Computed values

HgBrCl in Pnma by rev-vdW-DF2 → E_latt 74.1 kJ mol⁻¹
AsOCl3 in Pnma by r2SCAN+D4 → E_latt 58.3 kJ mol⁻¹
AuI2Br in P-1 by r2SCAN+rVV10 → E_latt 165.3 kJ mol⁻¹
BCl3 in P63/m by r2SCAN+D4 → E_latt 36.2 kJ mol⁻¹
BiXeF7 in P21/m by r2SCAN+D4 → E_latt 80.2 kJ mol⁻¹
Cl2O in I41/amd by r2SCAN+D4 → E_latt 40.3 kJ mol⁻¹
N2S6O4 in P1 by r2SCAN+D4 → E_latt 164.8 kJ mol⁻¹
HgGaCl4 in P-1 by rev-vdW-DF2 → E_latt 192.1 kJ mol⁻¹
BiCl3 in Pnma by r2SCAN+D4 → E_latt 118.2 kJ mol⁻¹
FeN3O3Cl in P63mc by r2SCAN+rVV10 → E_latt 94.0 kJ mol⁻¹
As3S6I in P-1 by r2SCAN+D4 → E_latt 122.3 kJ mol⁻¹
C7H8S2 in P1 by r2SCAN+D4 → E_latt 73.5 kJ mol⁻¹
C5H2N3Cl in P1 by r2SCAN+D4 → E_latt 79.7 kJ mol⁻¹
C3O3N3Cl3 in C2/c by r2SCAN+D4 → E_latt 108.5 kJ mol⁻¹, lattice energy without dispersion correction 64.3 kJ mol⁻¹
N2S3O in P1 by r2SCAN+D4 → E_latt 66.8 kJ mol⁻¹, lattice energy without dispersion correction 32.6 kJ mol⁻¹
VOIBr6 in P-1 by r2SCAN+D4 → E_latt 158.4 kJ mol⁻¹
CHP in I4mm by r2SCAN+D4 → E_latt 24.4 kJ mol⁻¹, lattice energy without dispersion correction 10.9 kJ mol⁻¹
PH3S in P-1 by r2SCAN+D4 → E_latt 43.1 kJ mol⁻¹
AsCl3 in P212121 by r2SCAN+D4 → E_latt 53.9 kJ mol⁻¹
H4P2O2 in P21 by r2SCAN+D4 → E_latt 87.7 kJ mol⁻¹
Sb(N3)3 in R-3 by r2SCAN+D4 → E_latt 137.7 kJ mol⁻¹
AsI3 in P-1 by r2SCAN+D4 → E_latt 81.9 kJ mol⁻¹
BiAsBr5Cl in P-1 by r2SCAN+D4 → E_latt 213.3 kJ mol⁻¹
Cl2O4 in P212121 by r2SCAN+D4 → E_latt 37.7 kJ mol⁻¹, lattice energy without dispersion correction 15.2 kJ mol⁻¹